Computed values

the reaction MoOCl4(g) + 3/2 N2H4(g) → Mo(s) + 3/2 N2(g) + 4 HCl(g) + H2O(g) was studied in ωB97M-V with measured sublimation enthalpies (remark: this method missed its lab check), where its ΔrH(298 K) equals -2.42 eV.

the net deposition reaction MoCl5 (g) + 13⁄4 SiH3N(CH3)2 (g) -> MoSi2 (s) + 5⁄4 SiCl4 (g) + 13⁄4 CH3NCH2 (g) + 13⁄2 H2 (g) was studied in ωB97M-V with measured sublimation enthalpies and rev-vdW-DF2's formation energy of the solid (remark: this method missed its lab check), where its ΔrH(298 K) equals -2.22 eV.

Within ωB97M-V with measured sublimation enthalpies, the reaction Ir(acac)(CO)2(g) + 9/4 N2H4(g) → Ir(s) + 4 CO(g) + 2 H2(g) + 9/4 N2(g) + 3 CH4(g) (acac: acetylacetonate) (remark: this method missed its lab check) is found to have a ΔrH(298 K) of -1.87 eV.

the reaction Ru(CH2CHCHCH2)(PhEt)(g) + 4 CH3OH(g) → Ru(s) + 3 CH3CH2CHCH2(g) + 4 HCHO(g) (PhEt: ethylbenzene) was studied in ωB97M(2) with measured sublimation enthalpies (remark: the same calculation in ωB97M-V missed its lab check), where its ΔrH(298 K) equals 2.17 eV.

the reaction RhCp(CO)2(g) + 5/2 O3(g) → Rh(s) + 3/4 CpH(g) + CO2(g) + 9/4 CO(g) + 5/2 O2(g) + 1/4 H2O(g) was studied in ωB97M(2) with measured sublimation enthalpies (remark: the same calculation in ωB97M-V missed its lab check), where its ΔrH(298 K) equals -8.86 eV.

Within ωB97M-V with measured sublimation enthalpies and rev-vdW-DF2's formation energy of the solid, the reaction 3 Ir(Me-amd)(CO)2(g) + 5/3 Si3H8(g) → Ir3Si5(s) + 3 CH3CHNCH3(g) + 3 HCN(g) + 6 CO(g) + 49/6 H2(g) (Me-amd: N,N'-dimethylacetamidinate) (remark: this method missed its lab check) is found to have a ΔrH(298 K) of -0.18 eV.

the reaction Nb(CH3O)5(g) + 2 SiH3N(CH3)2(g) → NbSi2(s) + 2 CH3NCH2(g) + 5 CO(g) + 23/2 H2(g) was studied in CCSD(T) with measured sublimation enthalpies and rev-vdW-DF2's formation energy of the solid, where its ΔrH(298 K) equals 8.10 eV.

the reaction Ni(iPr-dad)2(g) + 4 SiH2Cl2(g) → NiSi2(s) + 4 CH3C(CH2)NH2(g) + 2 SiCl2(g) + 2 C2H4(g) + 4 HCl(g) (iPr-dad: 1,4-diisopropyl-1,4-diazabutadiene) was studied in ωB97M(2) with measured sublimation enthalpies and rev-vdW-DF2's formation energy of the solid (remark: the same calculation in ωB97M-V missed its lab check), where its ΔrH(298 K) equals 6.56 eV.

the reaction Ni(dmap)2(g) + SiH4(g) → NiSi(s) + 2 CH3N(CH3)CH2C(CH3)O(g) + 3 H2(g) (dmap: 1-dimethylamino-2-propoxide) was studied in ωB97M(2) with measured sublimation enthalpies and rev-vdW-DF2's formation energy of the solid (remark: the same calculation in ωB97M-V missed its lab check), where its ΔrH(298 K) equals 0.44 eV.

the reaction 3 Rh(Me-amd)(CO)2(g) + 4 SiH3N(CH3)2(g) → Rh3Si4(s) + 3 CH3NCCH2(g) + 4 CH3NCH2(g) + 3 HCN(g) + 6 CO(g) + 25/2 H2(g) (Me-amd: N,N'-dimethylacetamidinate) was studied in CCSD(T) with measured sublimation enthalpies and rev-vdW-DF2's formation energy of the solid, where its ΔrH(298 K) equals 9.49 eV.

Within ωB97M-V with measured sublimation enthalpies and rev-vdW-DF2's formation energy of the solid, the reaction 2 Ni(acac)2(g) + SiHCl3(g) + 3 H2(g) → Ni2Si(s) + 4 CH3C(O)CHCCH2(g) + 3 HCl(g) + 4 H2O(g) (acac: acetylacetonate) (remark: this method missed its lab check) is found to have a ΔrH(298 K) of 6.47 eV.

the reaction Ru(tmm)(CO)3(g) + 4 SiH2I2(g) → RuSi(s) + SiI4(g) + 2 C2H4(g) + 2 SiI2(g) + 3 CO(g) + 3 H2(g) (tmm: trimethylenemethane) was studied in ωB97M-V with measured sublimation enthalpies and rev-vdW-DF2's formation energy of the solid (remark: this method missed its lab check), where its ΔrH(298 K) equals 2.72 eV.